Computed values

Task: estimate the GGA-PBEsol result for NbTaHf in P3m1, No. 156.
Answer: incompressibility 160 GPa